formula; case; theory; remark; magnetic moment of the Co solute [μB]
substitutional Co on the Al site of the Σ9(221)[1-10] symmetric tilt grain boundary in CsCl-type NiAl; 1.35 solute atoms per nm²; DFT (PBEsol); a lower structure may exist; 1.21
(011)-twinned MnP-type NiSi with Si replaced by Co at the twin boundary; 3.01 solute atoms per nm²; DFT (PBEsol); the solute's site lies off the boundary plane; 1.61